First-principles data

a tetragonal BaLa2O2(101) slab (I4/mmm) (12.2-Å-thick slab) was studied in DFT (r2SCAN), where its surface energy γ equals 0.56 J/m^2. Within DFT-LDA, a fluorite-type PtSn2(311) slab (Fm-3m) (7.8-Å-thick slab) (remark: doubtful: it includes the strain energy of another functional's geometry) is found to have a surface energy γ of 1.06 J/m^2. Within DFT-LDA, a tetragonal HfPd2Si2(100) slab (I4/mmm) (7.8-Å-thick slab) (remark: doubtful: it includes the strain energy of another functional's geometry) is found to have a surface energy γ of 2.07 J/m^2. a rhombohedral Ca4MgTe5(11-20) slab (R-3m) (8.8-Å-thick slab) was studied in DFT (PBEsol), where its surface energy γ equals 0.62 J/m^2. Within PET-OMat-S (machine-learned potential), a tetragonal Ba2Y2Bi2S(100) slab (I4/mmm) (5.2-Å-thick slab) is found to have a surface energy γ of 0.42 J/m^2. The (10-10) surface of AmCl3 (P63/m) (12.7 Å film) was studied in GAM (remark: doubtful: it includes the strain energy of another functional's geometry), where its surface energy γ equals 0.04 J/m^2. Within WC, a tetragonal AgCu2Al4(100) slab (I4mm) (5.5-Å-thick slab) (remark: doubtful: the cells may differ in a second way, such as a distortion that only some of them made, so their differences needn't come from the stated change) is found to have a surface energy γ of 1.37 J/m^2. an orthorhombic La3Pd(100) slab (Pnma) (3.6-Å-thick slab) was studied in r²SCAN+SOC, where its surface energy γ equals 1.02 J/m^2. a rhombohedral MoPd4(10-11) slab (R-3m) (7.1-Å-thick slab) was studied in r²SCAN+D3(BJ)-ATM, where its surface energy γ equals 2.25 J/m^2. Within PET-OMat-S (machine-learned potential), a cubic Fe3Ge(111) slab (Pm-3m) (8.3-Å-thick slab) is found to have a surface energy γ of 1.60 J/m^2. a trigonal Sr2CdO3(10-10) slab (P-3m1) (9.2-Å-thick slab) was studied in DFT (PBEsol), where its surface energy γ equals 1.26 J/m^2. a tetragonal NiZrP2(100) slab (P4/nmm) (5.4-Å-thick slab) was studied in DFT (r2SCAN), where its surface energy γ equals 1.69 J/m^2. a tetragonal VMoTaO6(100) slab (P-421m) (4.8-Å-thick slab) was studied in DFT (PBEsol) (remark: doubtful), where its surface energy γ equals 1.46 J/m^2. an orthorhombic AgCu9(100) slab (Cmmm) (7.3-Å-thick slab) was studied in DFT (r2SCAN), where its surface energy γ equals 1.60 J/m^2. an orthorhombic YIrGa(001) slab (Pnma) (3.8-Å-thick slab) was studied in hybrid DFT (HSE06) (remark: doubtful: it includes the strain energy of another functional's geometry), where its surface energy γ equals 1.30 J/m^2. an orthorhombic TiRu6Si5(010) slab (Cmmm) (6.2-Å-thick slab) was studied in DFT (PBEsol), where its surface energy γ equals 2.03 J/m^2. a cubic ordered RbMg0.5Cd0.5F3(110) slab (Fm-3m) (11.9-Å-thick slab) was studied in HSE12s (remark: doubtful: it includes the strain energy of another functional's geometry), where its surface energy γ equals 0.81 J/m^2. Within DFT (PBEsol), a cubic MgYPdAg(110) slab (F-43m) (16.8-Å-thick slab) is found to have a surface energy γ of 1.06 J/m^2. Within PET-MAD-S 1.6 (machine-learned potential), the (100) surface of LaSc2Ga4 (Immm) (6.1 Å film) is found to have a surface energy γ of 1.34 J/m^2. Within PET-MAD-S 1.6 (machine-learned potential), a Mo2GaC MAX phase(10-10) slab (7.9-Å-thick slab) is found to have a surface energy γ of 2.56 J/m^2. Within DFT (r2SCAN), a rhombohedral La5NS4(010) slab (R-3m) (7.9-Å-thick slab) is found to have a surface energy γ of 1.06 J/m^2. a barite-type TlO4Cl(001) slab (7.5-Å-thick slab) was studied in SevenNet-0 (machine-learned potential), where its surface energy γ equals 0.04 J/m^2. Within r²SCAN+D3(BJ), the (010) surface of In3Ga2As3Sb2 (Imm2) (6.5 Å film) (remark: doubtful: it includes the strain energy of another functional's geometry) is found to have a surface energy γ of 0.69 J/m^2. a trigonal CdGeTeO6(11-20) slab (P312) (5.1-Å-thick slab) was studied in mBEEF (remark: doubtful: it includes the strain energy of another functional's geometry), where its surface energy γ equals 1.20 J/m^2. an orthorhombic Cs2Te3(100) slab (Immm) (8.8-Å-thick slab) was studied in DFT-LDA (remark: doubtful: it includes the strain energy of another functional's geometry), where its surface energy γ equals 0.27 J/m^2. Within r²SCAN+D3(BJ)-ATM, a monoclinic Sc5S2(001) slab (C2/c) (12.4-Å-thick slab) (remark: doubtful: it includes the strain energy of another functional's geometry) is found to have a surface energy γ of 1.49 J/m^2. Within hybrid DFT (HSE06), a tetragonal ordered Sr0.5Ca0.5CrO4(100) slab (I-4m2) (7.4-Å-thick slab) is found to have a surface energy γ of 0.26 J/m^2. a tetragonal Ca5PdAg4(101) slab (P4/mmm) (3.5-Å-thick slab) was studied in optB88-vdW (remark: doubtful: it includes the strain energy of another functional's geometry), where its surface energy γ equals 0.91 J/m^2. Within DFT (PBEsol), a hexagonal SrNiCuSi(11-20) slab (P-6m2) (10.1-Å-thick slab) is found to have a surface energy γ of 1.29 J/m^2. a tetragonal LuPb2(101) slab (I4/mmm) (3.6-Å-thick slab) was studied in DFT (PBEsol), where its surface energy γ equals 0.73 J/m^2. Within PET-MAD-S 1.6 (machine-learned potential), the (11-20) surface of Hf2ZrC2N (P-3m1) (6.5 Å film) is found to have a surface energy γ of 3.36 J/m^2. a monoclinic NiAu2Zn2(001) slab (C2/m) (10.6-Å-thick slab) was studied in vdW-DF2 (remark: doubtful: it includes the strain energy of another functional's geometry), where its surface energy γ equals 0.21 J/m^2.